Computed values

formula; space group; method; result
orthorhombic Al8Ir2Cr; Immm; DFT (r2SCAN); "minimum Cr–Al interatomic distance 2.55 angstrom; minimum Ir–Al interatomic distance 2.56 angstrom"
tetragonal Cu3Pd4Mg; P4/mmm; DFT (r2SCAN); "minimum Pd–Cu interatomic distance 2.59 angstrom; minimum Mg–Pd interatomic distance 2.63 angstrom"
MnZn5; P4/mmm; DFT (r2SCAN); "minimum Mn–Zn interatomic distance 2.68 angstrom; Zn–Zn nearest-neighbor distance 2.69 angstrom"
Cu2AsF6; C2/c; r2SCAN+rVV10; "minimum As–F interatomic distance 1.74 angstrom; minimum Cu–F interatomic distance 1.91 angstrom"
orthorhombic OsDyB4; Pbam; DFT (r2SCAN); "B–B nearest-neighbor distance 1.71 angstrom; minimum Os–B interatomic distance 2.25 angstrom; minimum Dy–B interatomic distance 2.64 angstrom"
cubic PdMoZrHf; F-43m; DFT (r2SCAN); "minimum Hf–Pd interatomic distance 2.86 angstrom; minimum Zr–Mo interatomic distance 2.86 angstrom"
monoclinic C14H8AgN5; C2/c; r2SCAN+rVV10; "minimum C–H interatomic distance 1.08 angstrom; minimum C–N interatomic distance 1.16 angstrom; C–C nearest-neighbor distance 1.38 angstrom; minimum Ag–N interatomic distance 2.20 angstrom"
Mg3RhIn; C2/m; DFT (r2SCAN); "minimum Mg–Rh interatomic distance 2.65 angstrom; minimum Rh–In interatomic distance 2.66 angstrom"